DFT results

LaTi0.875Ga0.125O3 (Pnma), random alloy
functional: r2SCAN+U
formation energy from the elements: -3.51 eV/atom

rhenium bromide (ReBr3) (#166)
functional: r2SCAN+rVV10
formation energy from the elements: -0.44 eV/atom
lab value: ReBr3 (phase not stated): formation enthalpy -175.7 kJ/mol, or -0.4553 eV/atom (298 K)

lead zirconium titanium oxide (Pb2ZrTiO6) (#107)
functional: r2SCAN meta-GGA
formation energy from the elements: -2.61 eV/atom

LaRh0.25V0.75O3 (#14), randomly mixed alloy
functional: r2SCAN+U
formation energy from the elements: -3.07 eV/atom

AgInTeS (#122), randomly mixed alloy
functional: r2SCAN+rVV10
formation energy from the elements: -0.42 eV/atom

Gd0.5Lu0.5TaO4 (#13), randomly mixed alloy
functional: r2SCAN meta-GGA
formation energy from the elements: -3.52 eV/atom

Mo1.5W0.5B (I4/mcm), random alloy
functional: r2SCAN meta-GGA
remark: The cell didn't keep the structure that is given, since the atoms of one kind of site moved 0.18 Å together, so its values are those of a distorted form
formation energy from the elements: -0.32 eV/atom

Sr3Si0.375Ge0.625O (Pnma), random alloy
functional: r2SCAN+rVV10
formation energy from the elements: -1.60 eV/atom

La2Cu0.75Pd0.25O4 (#139), randomly mixed alloy
functional: r2SCAN meta-GGA
formation energy from the elements: -2.86 eV/atom

Ca2Ru1.5Sb0.5O7 (#227), randomly mixed alloy
functional: r2SCAN meta-GGA
formation energy from the elements: -2.05 eV/atom

CrPdP (P-62m)
functional: r2SCAN meta-GGA
formation energy from the elements: -0.50 eV/atom

gadolinium gallium oxide (GdGaO3) (#62)
functional: r2SCAN meta-GGA
formation energy from the elements: -2.94 eV/atom